Formula & Space group & Functional & Formation enthalpy [eV per atom] & measured \\
\hline
LuAuGe & P6$_3$mc & r2SCAN meta-GGA & -0.82 & - \\
thallium indium disulfide-III & P6$_3$/mmc & r²SCAN+rVV10 & -0.55 & - \\
Bi8Se3 & R-3m & rev-vdW-DF2 & -0.17 & - \\
Ti$_6$Co$_7$Ga$_{16}$ & I4/mmm & r2SCAN meta-GGA & -0.34 & - \\
Hf$_6$Co$_{23}$ & Fm$\bar{3}$m & r2SCAN meta-GGA & -0.21 & - \\
Be2C & Fm-3m & r²SCAN+rVV10 & -0.28 & formation enthalpy -27.06 kcal/mol, or -0.3911 eV/atom (298 K) \\
Mg$_3$Pt$_5$ & Cmmm & r2SCAN meta-GGA & -0.77 & - \\
AgCu$_2$AsTe$_4$ & I$\bar{4}$2m & HSE06 hybrid DFT & -0.12 & - \\
RbZr$_2$Sb$_3$O$_{12}$ & R$\bar{3}$c & r2SCAN meta-GGA & -2.15 & - \\
rock salt lead(II) sulfide & - & r²SCAN+rVV10 & -0.67 & formation enthalpy -23.5 kcal/mol (298 K) \\
LaPd2Zn2 & I4/mmm & r2SCAN meta-GGA & -0.66 & - \\
Sr$_{10}$MnRu$_4$O$_{20}$ & I4/mmm & r2SCAN meta-GGA & -2.44 & - \\